Calculated properties

| crystal | case | functional | remark | ⁶⁷Zn quadrupolar coupling constant C_Q [MHz] |
|---|---|---|---|---|
| a-InGaZnO4 | Zn atom (bonded to 4 O; 3.85 Å from the defect) at an O vacancy holding two H (charge 0; as two H on metals; the missing O was bonded to 2 In, 1 Ga and 1 Zn; nearest metals In at 2.1 Å, Zn at 2.2 Å, Ga at 2.3 Å, In at 2.6 Å and Zn at 3.0 Å) | HSE06 on r2SCAN geometries | such values missed their lab check; a learned potential made the glass; the sign means little, as η is near 1 | -23.2 |